| compound | space group | system | method | calculated band gap [eV] |
|---|---|---|---|---|
| Zr2NiS4 | Cm | (010) surface, 9.1 Å film | SG4 | 0.27 |
| Ta4N5 | #87 | (100) surface plane, 10.2 Å film | DFT-HSE06 | 0.00 |